PBEsol run on P₄Te₃ (R3̄m) finished: lowest optical phonon at the zone centre (negative if imaginary) = 64.53 cm⁻¹
r2SCAN run on Hf2Ge (I4/mcm) finished: lowest optical phonon at the zone centre (negative if imaginary) = 92.11 cm⁻¹